Computed values

| Compound | Symmetry | System | Theory | Quadrupole coupling eQVzz/h of ⁶⁹Ga [MHz] | Net spin on the atom (in its Voronoi cell) [electrons] |
|---|---|---|---|---|---|
| wurtzite GaN | P63mc | lead substitutional on gallium, charge 0, spin 1/2, about C3v symmetry, nucleus: Ga with 4 N at 1.95 to 1.96 Å, 2.92 Å from the atom with the most spin | PBEsol on HSE06 geometries | 4.71 | 0.003 |